Simulation summary

| formula | space group | case | method | remark | E_seg at the site nearest the fault plane, negative for binding [eV] | change in fault energy per 1% of sites, estimated for a dilute random solid solution [mJ/m²] |
|---|---|---|---|---|---|---|
| Mo (molybdenum) | Im-3m, No. 229 | phosphorus on the molybdenum sublattice at the γus configuration for (110) slip by 1/2[1-11] | r2SCAN | not checked against measurements; the reference site may not be converged | -1.001 | -46.1 |